DFT results

Task: estimate the r2SCAN meta-GGA result for interstitial H in amorphous In-Sc oxide (In:Sc = 5:1) (charge +1, as a hydroxyl whose O is bonded to In at 2.21 Å, In at 2.21 Å, In at 2.23 Å, with the next O 1.83 Å from H) (remark: a learned potential made the glass; this method's wavenumbers just missed their lab check).
Answer: ν_O-H (harmonic) 3238 cm^-1, O–H bond distance 0.991 angstrom and Bader charge of H 0.61 e

Task: estimate the r2SCAN meta-GGA result for interstitial hydrogen in amorphous indium tungsten oxide (In:W = 14:1) (q = -1, H attached to an O that binds In at 2.16 Å and 2.19 Å, with the second-nearest O 2.22 Å from H) (remark: a learned potential made the glass; this method's wavenumbers just missed their lab check).
Answer: ν_O-H (harmonic) 3568 cm^-1, O–H bond distance 0.975 angstrom and Bader charge of H 0.59 e

Q: What does r2SCAN meta-GGA give for H interstitial in amorphous SnO2 (q = +1, H attached to an O that binds Sn at 2.07 Å and 2.14 Å, with the second-nearest O 1.62 Å from H) (remark: a learned potential made the glass; this method's wavenumbers just missed their lab check)?
A: The ν_O-H (harmonic) is 2970 cm^-1, the O–H bond distance is 1.003 angstrom and the Bader charge of H is 0.64 e.

Q: What does r2SCAN meta-GGA give for interstitial hydrogen in amorphous indium antimony oxide (In:Sb = 5:1) (OH species in charge state +1, O–Sb bond length 2.03 Å, O–In bond length 2.35 Å, nonbonded H···O 1.8 Å to the next O) (remark: a learned potential made the glass; this method's wavenumbers just missed their lab check)?
A: The ν_O-H (harmonic) is 3296 cm^-1, the O–H bond distance is 0.988 angstrom and the Bader charge of H is 0.62 e.

Task: estimate the r2SCAN meta-GGA result for interstitial H in amorphous In2O3 (in cells of 150 atoms) (charge -1, as a hydroxyl whose O is bonded to In at 2.23 Å, In at 2.24 Å, In at 2.25 Å, with the next O 1.65 Å from H) (remark: a learned potential made the glass; this method's wavenumbers just missed their lab check).
Answer: ν_O-H (harmonic) 3013 cm^-1, O–H bond distance 0.999 angstrom and Bader charge of H 0.61 e

Q: What does r2SCAN meta-GGA give for interstitial H in amorphous In-Sn-Zn-O with an In:Sn:Zn atomic ratio of 3:1:2 (q = -1, O–H group with O–Zn = 2.03 Å, O–In = 2.29, 2.35 Å, H···O = 1.64 Å to the next O) (remark: a learned potential made the glass; this method's wavenumbers just missed their lab check)?
A: The ν_O-H (harmonic) is 2976 cm^-1, the O–H bond distance is 1.002 angstrom and the Bader charge of H is 0.61 e.